Computed values

DD-PBE0 run on O at an interstitial site in amorphous InGaZnO4 formed by cooling at 270 K/ps, at a site where it rests at charge 0 as a peroxide ion, with O bonded to Zn at 2.00 Å, In at 2.09 Å, and O bonded to In at 2.12 Å, Zn at 2.27 Å, Zn at 2.32 Å (remark: a learned potential made the glass; not checked against measurements, and a related check on crystals missed; one site in one model; includes a lasting rearrangement of the glass) finished: (0/−2) level's depth below the conduction band minimum = 1.70 eV, (0/−2) level relative to the valence band maximum = 1.53 eV